Simulation summary

[PBE0] Hf2TiN2O3 (Amm2), neutral oxygen vacancy defect (v_{O}) (site 1 of 4), 48-atom supercell: theoretical gap between filled and empty levels = 2.354 eV